Calculated properties

Within DFT (PBE), the (0001) surface of hexagonal diamond Si in P63/mmc (15.9 Å film, hydrogen-capped) is found to have a distance between the film's outermost nuclei other than H of 13.46 Å and a shortest distance between two atoms other than H of 2.353 Å.

A (001)-oriented surface of monoclinic SiGe in C2/c (8.3 Å film with H-terminated surfaces) was studied in DFT (PBEsol), where its distance between the film's outermost nuclei other than H equals 6.951 Å and its shortest distance between two atoms other than H equals 2.333 Å.